DFT results

Q: What does r²SCAN give for an O atom (bonded to 3 In; 3.77 Å from the defect) at interstitial H (charge -1; as a hydroxyl; nearest metals In at 2.6 Å, In at 2.8 Å, In at 2.8 Å, In at 2.9 Å and Ga at 3.0 Å) in non-crystalline In-Ga oxide of metal composition In:Ga = 3:1 (remark: not checked against measurements; a learned potential made the glass; the structure isn't a minimum in HSE06; it may ionize in a larger cell; metals trap two of the electrons, and in HSE06 such forms are almost never as stable as charge +1; includes a lasting rearrangement of the glass; without the cell's charged background, about 0.2 eV higher per unit of positive charge; with the core hole its sign may differ)?
A: The initial-state O 1s core-level shift (CLS) from the mean O binding energy in the defect-free film is -0.44 eV and the initial-state ΔBE(O 1s) vs. the same atom without the defect is -0.16 eV.

Q: What does one-shot HSE06 on r²SCAN+rVV10 orbitals and geometries give for an isolated slab with 6 metal-atom layers built from bulk ferroelectric Pca21 ZrO2 in the (010) orientation (polar c axis, -1.5% in-plane biaxial strain, unpassivated) (remark: not checked against measurements; the k-mesh can miss a band edge)?
A: The IP (average of both sides) is 8.11 eV, the mean electron affinity of the two faces is 2.72 eV and the calculated bandgap (counting any surface states) is 5.39 eV.

Q: What does PBEsol give for zirconium diboride (#191) (AlB2-type, (10-10)[-12-10] shear, other stress components relaxed)?
A: The true (Cauchy) shear stress when sheared by 1.4% is 3.69 GPa, the true (Cauchy) shear stress when sheared by 3.5% is 9.20 GPa, the true (Cauchy) shear stress when sheared by 7% is 18.2 GPa, the true (Cauchy) shear stress when sheared by 10.5% is 26.5 GPa, the true (Cauchy) shear stress when sheared by 14% is 33.9 GPa and the true (Cauchy) shear stress when sheared by 17.5% is 39.3 GPa.

Q: What does transition-state theory on optB88-vdW//r²SCAN+rVV10 give for the reaction NH2* + benzaldehyde → N=C7H6* + H2O on amorphous Si3N4 with 4.3 NH2 and 4.3 NH per nm² (1.16 nm² cell, gas at 10 Pa) (remark: r2SCAN+rVV10 missed its lab check on sticking probabilities; its edge-sharing tetrahedra may be unusually reactive; one patch of a glass that a learned potential made; the saddle may be that of another motion; the slab has a lower form; with estimated vibrations)?
A: The common logarithm of the net per-site reaction rate in s⁻¹ at 150 °C, competition from other reactions ignored is -12.5, the common logarithm of the net per-site reaction rate in s⁻¹ at 250 °C, competition from other reactions ignored is -10.7, the common logarithm of the net per-site reaction rate in s⁻¹ at 350 °C, competition from other reactions ignored is -9.5 and the common logarithm of the net per-site reaction rate in s⁻¹ at 450 °C, competition from other reactions ignored is -8.6.

Task: estimate the optB88-vdW//r²SCAN+rVV10 result for the reaction O-H* + SiH3Cl → O-SiH3* + HCl on amorphous SiO2 with 4.1 OH/nm² (1.45 nm² surface unit cell) (remark: not checked against measurements; one patch of a glass that a learned potential made; the reference surface relaxed to a lower form; the slab has a lower form).
Answer: ΔE, separated reactants → adsorbed products -0.56 eV, overall energy change of reaction from isolated reactants to isolated products -0.13 eV and product desorption energy 0.43 eV

Q: What does r²SCAN give for an O atom (bonded to 3 In and 1 Zn; 3.33 Å from the defect) at an O vacancy (charge 0; the missing O was bonded to 1 In, 1 Ga and 1 Zn; nearest metals Zn at 1.5 Å, Ga at 1.7 Å, In at 2.7 Å, Zn at 3.2 Å and Zn at 3.4 Å) in amorphous oxide with a metal composition of In:Ga:Zn = 5:1:6 (remark: not checked against measurements; a learned potential made the glass; it may ionize in a larger cell; with the core hole its sign may differ)?
A: The initial-state O 1s core-level shift (CLS) from the mean O binding energy in the defect-free film is -0.17 eV and the initial-state ΔBE(O 1s) vs. the same atom without the defect is -0.24 eV.

Task: estimate the HSE06-D3(BJ)//r²SCAN+rVV10 result for the reaction B(CH3)3(g) → B(CH3)2* + CH3* (dissociative adsorption) at two neighbouring atoms of a step's edge (bare C and bare C) on 4H-SiC(0001) with bilayer-height steps and H termination away from the reaction site (surface cell area 2.62 nm²) (remark: not checked against measurements).
Answer: precursor-state adsorption energy before reaction (negative = bound) -0.42 eV and E(product) − E(separated reactants) -2.79 eV

Task: estimate the r²SCAN+rVV10 result for the reaction Si-H + HF → Si-F + H2 of one molecule with one Si-H bond in amorphous Si36N22C28H54 (SiCN:H, [H] = 39 at.%) (at one 1.5 Å bond picked as typical, with the attacked Si bonded to 1 H, 1 N and 2 C, and the leaving H to 1 Si, in the product) (remark: the glass is a bond-switching model).
Answer: Si···F separation of the attacked centre and the guest molecule's F 1.65 Å

Q: What does harmonic transition-state theory on optB88-vdW//rev-vdW-DF2 give for the reaction CH3NH* → CH2NH* + H* on Ir(111) (remark: the same calculation in rev-vdW-DF2 missed its lab check on barriers)?
A: The base-10 logarithm of the forward reaction rate constant in s⁻¹ at 200 °C is 6.8, the base-10 logarithm of the forward reaction rate constant in s⁻¹ at 300 °C is 7.8, the base-10 logarithm of the forward reaction rate constant in s⁻¹ at 400 °C is 8.5 and the log10 of the reverse rate coefficient in s⁻¹ per surface site at 300 °C, for unit coverages of the reacting species is 5.2.

Task: estimate the LAK on r²SCAN geometries result for an O atom (neighbours Ga at 1.92 Å (which has 4 O), Zn at 1.94 Å (4 O), Ga at 1.98 Å (5 O), In at 2.63 Å (5 O); 3.35 Å from the defect) at an O vacancy (charge 0; the missing O was bonded to 2 In and 1 Ga; nearest metals Ga at 1.4 Å, In at 1.8 Å, In at 2.3 Å, Zn at 2.7 Å and Zn at 3.4 Å) in amorphous oxide with a metal composition of In:Ga:Zn = 4:2:3 (remark: such values missed their lab check; a learned potential made the glass; the sign means little, as η is near 1).
Answer: ¹⁷O quadrupole coupling constant (C_Q) -2.67 MHz and quadrupole asymmetry parameter η 0.89

Task: estimate the PBEsol + transition-state theory with r²SCAN vibrations result for Ni_i in Ni5Al3 (#65) (a < b setting) (remark: the same calculation in r2SCAN missed its lab check on diffusion in compounds).
Answer: log₁₀ of the defect's own diffusivity parallel to c (cm²/s, not multiplied by defect concentration) at 300 °C -6.0

Q: What does optB88-vdW//r²SCAN+rVV10 give for the reaction [C5H7O2]* + Ru(PhEt)(Et-chd) → [C5H7O2]Ru(PhEt)* + Et-chd (Ru(PhEt)(Et-chd) = (1-ethyl-1,4-cyclohexadiene)(ethylbenzene)ruthenium) at a full inhibitor layer of acetylacetone (enol) (bound by Hacac → C5H7O2* + ½ H2; 2.5 per nm²), less one molecule per cell, on bare Ru(0001) surface (1.57 nm² surface unit cell) (remark: not checked against measurements; other bonds change too)?
A: The overall energy change of reaction from isolated reactants to isolated products is -0.86 eV.